Simulation summary

Calculations on zinc on the copper site in TiIr2Cu (P4/mmm) (1/8 substitution) with GGA-PBEsol yield a DOS within ~0.4 eV of E_F of 0.678 states/eV per atom. With r2SCAN+D3(BJ), we obtain for a sheet of SbAt3 (R-3) (3-layer) an electron affinity χ of 4.0 eV. With GGA-PBEsol, we obtain for YSiGeTaO8 (I-4m2) a formation energy from the elements of -2.8 eV/atom. With GGA-PBEsol, we obtain for PbSnSSe (Cm) a mean atomic volume of 26 A^3/atom. Calculations on cobalt on the nickel site in RuPt2NiAl4 (I4/mmm) (1/4 substitution) with GGA-PBEsol yield a DOS within ~0.4 eV of E_F of 0.342 states/eV per atom. Calculations on a (100) film of Sc2Ni6Si (about 8 Å thick (on the ordered crystal's own axes), with Co for the outermost Ni) with r²SCAN yield a magnetization M of 0.4 μB per atom. Calculations on Te substituting for Fe in Fe2O3 (R-3c) (1 in 16) with HSE06 yield a M_tot per cell of 72 μ_B and a largest local magnetic moment (spin contribution) of 4.180 μ_B. Calculations on a NaO3(100) slab (Imm2) (9.3 Å thick) with LDA (remark: doubtful: the cells may differ in a second way, such as a distortion that only some of them made, so their differences needn't come from the stated change) yield an E_vac − E_F of 5.5 eV. With HISS, we obtain for LaAg8Zn4 (C2/m) a DOS within ~0.4 eV of E_F of 0.337 states/eV per atom. With LDA+U, we obtain for a neutral Ta vacancy in VTaO4 (C2/m) (36-atom cell) a M_tot per cell of 7 μ_B and a largest local magnetic moment (spin contribution) of 1.698 μ_B. Calculations on RuCuAl (F-43m) with HSE06 yield a theoretical E_gap (HOMO-LUMO) of 0.184 eV and a theoretical largest spacing between adjacent energy levels near the Fermi level of 0.211 eV. With HSE06, we obtain for a Ca3Ga2O6(101) slab (I4/mmm) (3.7 Å thick) an electron affinity χ of 2.8 eV. With HSE06, we obtain for nickel on the gold site in MgYAu2 (Fm-3m) (1/16 substitution) a substitution energy E_sub of 1.2 eV. With SevenNet-l3i5 (machine-learned potential), we obtain for Ta2RuNi5 (Cmmm) a mean atomic volume of 13 A^3/atom. Calculations on S substituting for O (2-fold site) in Ba5Cr5O14 (P-3m1) (1 in 14) with GGA-PBEsol (remark: not the ground state; doubtful: the cell isn't fully relaxed) yield a M_tot per cell of 11.1 μ_B and a largest local magnetic moment (spin contribution) of 2.240 μ_B. With PET-MAD-S 1.6 (machine-learned potential), we obtain for Ta5Mo3 (C2/m) a B_0 of 167 GPa.